r2SCAN+U run on UGaBr5 (C2/c) finished: electrons per atom (filled shells, Ga 4s) = 1.9, band centre from the valence band top (filled shells, Ga 4s) = -2.97 eV, electrons per atom (filled shells, Ga 4p) = 0.8, electrons per atom (filled shells, U 6d) = 2.2, electrons per atom (filled shells, U 5f) = 2.8, band centre from the valence band top (filled shells, U 5f) = -0.83 eV
r2SCAN+U run on NiPdIrO6 (P-31c) finished: electrons per atom (filled shells, Ni 3d) = 8.1, band centre from the valence band top (filled shells, Ni 3d) = -3.30 eV, electrons per atom (filled shells, Pd 4d) = 7.8, band centre from the valence band top (filled shells, Pd 4d) = -4.21 eV, electrons per atom (filled shells, Ir 5d) = 6.1, band centre from the valence band top (filled shells, Ir 5d) = -4.93 eV
r²SCAN run on PtBaP (P-6m2) finished: electrons per atom (filled shells, Ba 5p) = 6.0, band centre from the Fermi level (filled shells, Ba 5p) = -13.27 eV, electrons per atom (filled shells, Pt 5d) = 9.1, band centre from the Fermi level (filled shells, Pt 5d) = -3.19 eV, electrons per atom (filled shells, P 3p) = 4.1, band centre from the Fermi level (filled shells, P 3p) = -3.14 eV
r²SCAN run on GaCr3C2 (P63/mmc) finished: electrons per atom (filled shells, C 2p) = 3.3, band centre from the Fermi level (filled shells, C 2p) = -4.38 eV
r²SCAN run on Pd7YAs2 (I4/mmm) finished: electrons per atom (filled shells, As 4p) = 3.5, band centre from the Fermi level (filled shells, As 4p) = -4.98 eV
r2SCAN+rVV10 run on PaCe3Cs3Se8 (R-3m) finished: electrons per atom (filled shells, Cs 5p) = 6.0, band centre from the valence band top (filled shells, Cs 5p) = -9.53 eV, electrons per atom (filled shells, Ce 5d) = 1.7, electrons per atom (filled shells, Ce 4f) = 1.2, band centre from the valence band top (filled shells, Ce 4f) = -0.46 eV, electrons per atom (filled shells, Pa 6d) = 2.4
r2SCAN+rVV10 run on C13H9FO3 (P-1) finished: electrons per atom (filled shells, F 2p) = 5.3, band centre from the valence band top (filled shells, F 2p) = -5.96 eV
r2SCAN+rVV10 run on C16H12Cl3NO3 (P-1) finished: electrons per atom (filled shells, N 2p) = 3.4, band centre from the valence band top (filled shells, N 2p) = -6.18 eV, electrons per atom (filled shells, Cl 3p) = 5.0, band centre from the valence band top (filled shells, Cl 3p) = -3.14 eV